Simulation summary

Formula & System & Theory & Remark & Initial-state In 1s binding-energy shift (relative to its element's mean in the defect-free film) [eV] & Initial-state In 1s binding-energy shift (relative to the same atom without the defect) [eV] \\
\hline
amorphous InGaZnO4 of low density (4.75 g/cm³) & In atom (bonded to 5 O; 2.98 Å from the defect) at interstitial H (charge +1; as a hydroxyl; nearest metals Zn at 2.5 Å, In at 2.6 Å, Zn at 2.6 Å, In at 2.8 Å and In at 3.0 Å) & r²SCAN & not checked against measurements; a learned potential made the glass; without the cell's charged background, about 0.2 eV higher per unit of positive charge; with the core hole its sign may differ & 0.70 & 0.18 \\